Simulation summary

AuZnGe [F-43m], point defect Mg_Zn, 1/8 substitution
functional: r2SCAN
substitution energy E_sub: -0.85 eV

ZrTi2N [Cmmm], neutral Zr interstitial, 36-atom cell, from the pure elements
functional: r2SCAN
formation energy: 5.72 eV

(1 1 0)-oriented CdHgS₂ surface [I-42d], 4.1 Å thick
functional: optB88-vdW
CBM depth below vacuum: 4.15 eV

ScAsS [P4/nmm], (100) surface, 10.9 Å film
functional: HSE06
calculated direct band gap: 1.040 eV

MgCd₃Se₂Te₂ [Cm]
functional: PET-OMat-S (machine-learned potential)
mean atomic volume: 32.2 Å³/atom

Pd₁₅SiAl₁₆ [Fm-3m]
functional: PBEsol
average DOS within approximately ±0.4 eV of the Fermi level: 0.298 states/eV per atom

(0 0 1)-oriented Sr₃AgIn surface [Cmcm], 11.3 Å thick
functional: r2SCAN
vacuum work function: 2.90 eV

LaCN2F [Cmcm], (100) surface, 5.8 Å film
functional: PBEsol
ionisation energy: 4.86 eV